Computed values

Within HSE06, Mn6GaSn2Si3 (Cmmm) (at 16 GPa) (remark: doubtful: the cell isn't fully relaxed) is found to have a computed bandgap energy of 0.0 eV.